First-principles data

GaIn3Se3Te [No. 8]; PBE+D3(BJ); compression modulus: 27 GPa
GaIn2O6Sc [No. 146]; SevenNet-0 (machine-learned potential); compression modulus: 164 GPa
AlGa4In2O12Sc [No. 1]; MACE-MPA-0 (machine-learned potential); compression modulus: 130 GPa
CsGaS2-mC16; r²SCAN; compression modulus: 16 GPa
As2Nb3V3 [No. 155]; PET-OMAD-S (machine-learned potential); compression modulus: 174 GPa
HfO4Zn2 [No. 227]; MACE-MPA-0 (machine-learned potential); compression modulus: 141 GPa
C3Ge4Si7 [No. 44]; PET-OMAD-S (machine-learned potential); compression modulus: 118 GPa
Ba3SrCl8 [Pm-3m]; GGA-PBEsol; compression modulus: 35 GPa